{"compound": "Sn2Li5", "space_group": "R-3m", "system": "(10-11) face", "method": "r2SCAN+rVV10", "E_surf [J/m2]": 0.70}
{"compound": "AlS", "space_group": "R3m", "method": "r2SCAN", "high-frequency dielectric constant": 5.08, "lowest optical phonon frequency ω_opt(Γ) [cm-1]": 90, "maximum phonon frequency ω_max at Γ (with NAC) [cm-1]": 500, "average frequency of the IR-active modes [cm-1]": 378}
{"compound": "HfN", "space_group": "P63/mmc", "method": "r2SCAN", "volumetric mass density [g/cm3]": 13.75, "cohesive energy (E_coh) [eV per atom]": 7.49, "DOS(EF) [per eV per atom]": 0.099, "measured": "HfN (NaCl type, Fm-3m): cohesive energy = 7.99 eV per atom; HfN (cubic, Fm-3m): density = 13.94 g/cm³ (theoretical (X-ray) density)"}
{"compound": "Ba2SiTe4", "space_group": "P21/m", "system": "(11-2) face", "method": "r2SCAN+rVV10", "E_surf [J/m2]": 0.41}